α-cristobalite SiO₂(101) with 4.9 Q³ silanols/nm², surface O atom (bonded to Si, and to Si of the adsorbate; 0.1 Å above the adsorbate-free surface's top heavy atom) beside the adsorbed product of the step O-SiH(NMe2)2* → O-SiH(NMeCH2)* + HNMe2 (earlier: SiH(NMe2)3 binds at O-H and loses NMe2 as HNMe2), surface coverage 0.61 nm⁻² / HSE06 ΔSCF on r²SCAN+rVV10 geometries (remark: its lab check passed, but had no case like this; the product may have lower forms) / O 1s XPS binding energy referred to the vacuum level of the surface before adsorption and calibrated to a single measured peak: 538.21 eV / O 1s relative binding energy (substrate line set to zero): 0.26 eV
hydroxylated (0001) surface of α-Al₂O₃ with a bridging OH density of 15.3 nm⁻², surface O atom (bonded to H and 2 Al, and to Ti of the adsorbate; donating 2 H bonds to O; 0.1 Å below the adsorbate-free surface's top heavy atom) beside the adsorbed product of the step O-H* + O-TiCl3* → (O)2TiCl2* + HCl (earlier: TiCl4 binds at O-H and loses Cl as HCl), surface coverage 0.73 nm⁻² / r²SCAN ΔSCF on r²SCAN+rVV10 geometries (remark: its lab check passed, but had no case like this; the product may have lower forms) / O 1s XPS binding energy referred to the vacuum level of the surface before adsorption and calibrated to a single measured peak: 535.99 eV / O 1s relative binding energy (substrate line set to zero): 1.75 eV / initial-state contribution to the O 1s core-level shift relative to the substrate peak: 1.34 eV / final-state term of ΔE_B(O 1s) relative to the substrate peak: 0.41 eV
non-crystalline HfO₂ carrying 6.7 OH per nm² of surface, surface O atom (bonded to 2 H and Hf; donating an H bond to F; 0.4 Å above the adsorbate-free surface's top heavy atom) beside intact adsorbed MoF6, surface coverage 0.84 nm⁻² / PBEsol ΔSCF on r²SCAN+rVV10 geometries (remark: its lab check passed, but had no case like this; one small patch, and a learned potential made the glass; partly dissociated, with a bond stretched by over 18%; a bond of the surface opens) / O 1s XPS binding energy referred to the vacuum level of the surface before adsorption and calibrated to a single measured peak: 538.65 eV / O 1s relative binding energy (substrate line set to zero): 4.13 eV
Ru(0001), with a full layer of H in fcc hollows, O atom (in HO2; bonded to O, and to 2 Ru of the surface) of reacted O2 (turned into HO2 (with H from the slab, on Ru)), coverage 0.99 per nm² / PBEsol ΔSCF on r²SCAN+rVV10 geometries (remark: other products may be lower) / Fermi-referenced O 1s XPS binding energy calibrated to a single measured peak: 531.52 eV
pristine Mo(110), O atom (bonded to 3 Mo of the surface) of reacted MeSO3H (split into CH3OS (on Mo), O (on Mo) and OH (on Mo)), surface coverage 0.89 nm⁻² / PBEsol ΔSCF on r²SCAN+rVV10 geometries (remark: its lab check passed, but had no case like this; other products may be lower) / Fermi-referenced O 1s XPS binding energy calibrated to a single measured peak: 530.42 eV
amorphous InGaZnO4 with 6.9 OH per nm², surface O atom (bonded to H and Ga, and to Hf of the adsorbate; 0.7 Å below the adsorbate-free surface's top heavy atom) beside intact adsorbed HfCp(NMe2)3, coverage 0.86 per nm² / r²SCAN ΔSCF on r²SCAN+rVV10 geometries (remark: its lab check passed, but had no case like this; one small patch, and a learned potential made the glass; the surface is metastable, as it has a lower form) / O 1s XPS binding energy referred to the vacuum level of the surface before adsorption and calibrated to a single measured peak: 536.56 eV / O 1s relative binding energy (substrate line set to zero): 2.01 eV / initial-state contribution to the O 1s core-level shift relative to the substrate peak: 0.89 eV / final-state term of ΔE_B(O 1s) relative to the substrate peak: 1.12 eV
bare Ir(111), O atom (bonded to 3 Ir of the surface) of reacted N2O (split into N2 (on Ir) and O (on Ir)), coverage 0.98 per nm² / RPBE ΔSCF on r²SCAN+rVV10 geometries (remark: other products may be lower) / Fermi-referenced O 1s XPS binding energy calibrated to a single measured peak: 530.28 eV
bare NiSi (010) substrate (Pnma axes, b < a, c), O atom (bonded to C, and to Si of the surface) of intact adsorbed EtCOOH, surface coverage 0.89 nm⁻² / PBEsol ΔSCF on r²SCAN+rVV10 geometries (remark: its lab check passed, but had no case like this; the thin slab distorts; the surface is metastable, as it has a lower form; at best metastable, as a reacted form is lower; a bond of the surface opens) / Fermi-referenced O 1s XPS binding energy calibrated to a single measured peak: 531.49 eV